formula, space group, observed, method, bulk modulus [GPa]
cubic Ga1 Mn3 N1, Pm-3m, -, PET-OMat-S (machine-learned potential), 152
hexagonal Ca6 Ga1 N5, P63/mcm, -, MACE-MPA-0 (machine-learned potential), 76
tetragonal Cd1 Cr1 F4, I4/mcm, -, PET-OMat-S (machine-learned potential), 84
trigonal Hf1 N3 Ta2, P-3m1, -, MACE-MPA-0 (machine-learned potential), 304
monoclinic La5 N4 Sb1, C2/m, -, PET-MAD-S 1.6 (machine-learned potential), 72
zincblende BeS, -, bulk modulus 105 GPa, PBE, 93
triclinic As2 H4 O8 Sr1, P-1, -, SevenNet-0 (machine-learned potential), 36
tetragonal Al2 Pt1, P4/mmm, -, PBEsol, 134